Computed values

At the r2SCAN+rVV10 level, Sc_Sb (site 1 of 2) in trigonal GST-147 (substitution level 1/12) shows a lattice parameter along the a axis of 4.265 angstrom, a lattice parameter c of 24.02 angstrom, an average of the 6 shortest interatomic distances from the doping site of 2.966 angstrom and a volume change per atom of 0.254 %.

At the DFT-r2SCAN level, the LiCNS (010) surface [Pnma] (3.6 Å slab) shows an electron affinity of 1.7 eV.

According to HSEsol+SOC, the cadmium sulfide (010) surface [Pmmn] (19.1 Å slab) has an electron affinity of 4.3 eV. In the lab, CdS (P63mc) shows an electron affinity of 4.5 eV.

According to DFT-HSE06, CoNi2CuAl4 [R-3m] has a density of states within about 0.4 eV of the Fermi energy of 0.264 states/eV per atom.

According to DFT-r2SCAN, a neutral Zn vacancy (site 1 of 3) in Sr2CaZn9 [C2/m] (36-atom cell) has a mean radial shift ⟨Δr⟩ of the defect's first neighbours (negative if inward) of 0.103 angstrom and a largest displacement magnitude among host-lattice atoms of 0.254 angstrom.

According to HISS+SOC, the Rh₂B (001) surface [Pnnm] (7.9 Å slab) has a work function φ of 5.1 eV.

At the PET-OMat-S (machine-learned potential) level, a neutral Ni-on-Sb antisite (site 2 of 3) in Nb3Ni5Sb5 [C2] (26-atom cell, from the pure elements) shows a ΔE_f of 2.6 eV.

At the DFT-PBEsol level, Snᵢ⁰ in Zr₆FeSn₂ [P6̄2m] (27-atom supercell, referenced to the pure elements) shows a ΔE_f of 1.9 eV.